Computed values

When platinum at the nickel position (next to 4 Ni and 8 Zn) in FeNi4Zn3 (P4/mmm) (6.25% Pt-doped) is calculated with GAM, the average DOS within approximately ±0.4 eV of the Fermi level is 0.524 states/eV per atom, the near-E_F spin polarization is -34.22 %, the total spin magnetic moment of the cell is 14.77 Bohr magnetons and the maximum spin magnetic moment on a single atom is 2.947 Bohr magnetons.